First-principles data

Formula	Space group	Functional	Computed E<sub>gap</sub> [eV]	lab value
C<sub>8</sub>H<sub>17</sub>NO<sub>8</sub>	P-1	HSE06	6.14	-
Hf<sub>2</sub>BSe	R-3m	r2SCAN	0.00	-
C<sub>10</sub>H<sub>14</sub>ClN<sub>5</sub>O<sub>4</sub>	P2<sub>1</sub>/m	HSE06	3.93	-
MgZn<sub>3</sub>Se<sub>4</sub>	I-42m	HSE06	2.68	-
LN-type zinc metatitanate	-	HSE06	4.57	ZnTiO3 (R-3): band gap = 3.1 eV
C8H20N2O2S	C2/c	HSE06	6.92	-
CrPuO6	C2	HSE06	2.96	-
Na4LiPa3Se8	R-3m	HSE06	0.00	-